Simulation summary

Calculations on K2Pu2Cl7 in Cmmm, #65 with r2SCAN+U yield a states at the Fermi level of 0.74 per eV per atom.

With r2SCAN+U, we obtain for MgTaMoO6 in P42nm, #102 a mean spins with what they induce (Mo) of 1 μB.